DFT results

Q: What does hybrid DFT (HSE06) give for Li2Cu2NpSe4 (space group C2/m)?
A: The calculated bandgap is 1.20 eV.

Task: estimate the r2SCAN+rVV10 result for Tc2FeO8 (space group C2/m, monoclinic).
Answer: electronic DOS at the Fermi energy 0.22 per eV per atom

Q: What does DFT (r2SCAN) give for AuAg4Pt (space group C2/m, monoclinic)?
A: The CIE 1976 lightness is 81, the colour parameter a* is 2, the CIELAB yellow-blue coordinate b* is 5 and the C* is 5.

Task: estimate the DFT (r2SCAN) result for Zn2IrLa (space group Cmcm, orthorhombic).
Answer: bare conduction-electron plasma energy E_p 3.97 eV, lowest principal unscreened plasma frequency 2.56 eV, lowest bulk plasmon energy 13.14 eV, −ε_1/ε_2 at 633 nm 0.11, solar absorptance of an opaque sample 43 % and T_vis of a 10 nm film 27 %

Task: estimate the r2SCAN+rVV10 result for Mg(BC4N4)2·2H2O (space group I-42d, tetragonal).
Answer: per-atom electron population of the occupied N(2p) states 3.5, nitrogen 2p band centre (filled states only, valence band top at zero) -1.77 eV, per-atom electron population of the occupied H(1s) states 0.4 and hydrogen 1s band centre (filled states only, valence band top at zero) -5.71 eV

Q: What does hybrid DFT (HSE06) give for CrBa2N3 (space group P-1, triclinic)?
A: The calculated minimum direct band gap is 1.70 eV and the calculated band gap with SOC is 1.66 eV.

Q: What does r2SCAN+U give for KCd2MoF8 (space group P2/m)?
A: The Mo local moment is 1.75 Bohr magnetons.

Q: What does DFT (r2SCAN) give for VAs (space group Cmcm, orthorhombic) (remark: With all its spins parallel, the crystal lies 173 meV per spin above this order in r2SCAN, which is far more than in the model. So its spins don't follow the model, and none of these values can be relied on)?
A: The mean V spin magnetic moment including the spin polarization it induces is 1.6 Bohr magnetons.